{"formula": "Ag6AlSn3", "sg": "Cm, No. 8", "xc": "PET-OMAD-S (machine-learned potential)", "energy of formation [eV/atom]": 0.03}
{"formula": "Zr3S2Te2Se2", "sg": "P1, No. 1", "case": "P1 site ordering, fraction of unlike pairs = 53%", "xc": "MACE-MPA-0 (machine-learned potential)", "remark": "doubtful: it includes the strain energy of another functional's geometry", "energy relative to the P1 order with 67% unlike pairs [meV/atom]": -0.086}